Simulation summary

In2Cu2MgS5 (010) (#8), film thickness 3.9 Å
functional: HSE06 hybrid DFT
calculated smallest direct gap: 2.178 eV

CdHgZnTe3 (P3m1), neutral Te vacancy (site 1 of 6), 36-atom cell, from the pure elements
functional: vdW-DF-cx
remark: doubtful: it includes the strain energy of another functional's geometry
formation energy E_f: 2.14 eV